First-principles data

At the DFT-r2SCAN level, TiMo6 [R-3m] shows a heat of formation of -0.10 eV atom⁻¹.

At the DFT-r2SCAN level, FeNi2AuN [P4/mmm] shows a heat of formation of -0.09 eV atom⁻¹.

At the DFT-r2SCAN level, DyNiGe2 [Cmcm] shows a heat of formation of -0.75 eV atom⁻¹.

At the r2SCAN+rVV10 level, YbAuBi [P6_3mc] shows a heat of formation of -0.74 eV atom⁻¹.